Q: What does DFT-PBEsol give for rutile GeO2 in P42/mnm (+1% uniaxial strain along [100])?
A: The strain energy per atom is 0.469 meV atom⁻¹ and the uniaxial stress (tension positive) is 1.806 GPa.